a model fitted to full electron-phonon transport (PBEsol, on bands fitted to HSE06's, with spin-orbit coupling) run on trigonal Ga2Mg2Te2Se3 in P-3m1, carriers: holes finished: maximum p-type power factor (direction-averaged, from a model fitted to full matrix elements) = 2.5 μW/(cm K²)
AMSET without the carriers' screening of phonons (r2SCAN's bands fitted to HSE06's, with spin-orbit coupling) run on triclinic Nb2Se9 in P-1 finished: electron mobility at 300 K (AMSET) = 12 cm2/V·s, (S²σ)_max (n-type, T = 300 K, AMSET) = 8.4 μW/(cm K²), n-type Seebeck coefficient S (10¹⁹ cm⁻³, 300 K, AMSET) = -424 μV/K, maximum figure of merit zT under electron doping at 300 K using an assumed lattice thermal conductivity = 0.21, second-best-axis μn at 300 K computed with AMSET = 7 cm2/V·s, polar optical phonon scattering rate of electrons in the pure crystal at 300 K = 101.5 per ps
r2SCAN run on Ti5CuBi3 in P63/mcm, (0001) surface finished: γ_surf = 1.2 J/m2
r2SCAN, for the best-conducting or the mean polarisation run on orthorhombic AlMgCa in Imma finished: energy of the lowest-lying plasmon mode for the most conducting or the mean polarization = 11.52 eV
r2SCAN+rVV10 run on orthorhombic SnMgAsP in I212121, (110) facet finished: γ_surf = 0.8 J/m2
r2SCAN+rVV10 run on orthorhombic BiSn4Ba3 in Cmc21 finished: net magnetic moment μ = 0.0 μB/atom
r2SCAN run on tetragonal AgPd2Mn in I4/mmm, (213) facet finished: vacuum work function = 4.4 eV
r2SCAN run on monoclinic Ta4Bi5NaO18 in Cm, (010) facet finished: γ_surf = 0.8 J/m2
r2SCAN run on rhombohedral Zn3RuSc2 in R-3m finished: London magnetic penetration depth of the defect-free crystal (r2SCAN plus any SOC correction) = 51 nm, coherence length ξ of the defect-free superconductor from r2SCAN, with any correction for spin-orbit interaction = 1082 nm, product λ⟨ω²⟩ of EPC constant and mean square phonon frequency in r2SCAN, with any SOC correction = 134 meV², logarithmic moment ω_log of the Eliashberg spectral function at the r2SCAN level, after any spin-orbit correction = 15.5 meV
r2SCAN+U run on monoclinic CoCu2SiO5 in C2/m finished: formation enthalpy = -1.7 eV/atom
r2SCAN+rVV10 run on monoclinic ordered Hf0.5Zr0.5S3 in Pm finished: bulk modulus B0 = 44 GPa
HSE06 run on rhombohedral AlGaAsP in R3m, temperature: 300, grain: 20 finished: κL,c (300 K, BTE, HSE06) = 40.05 W m⁻¹ K⁻¹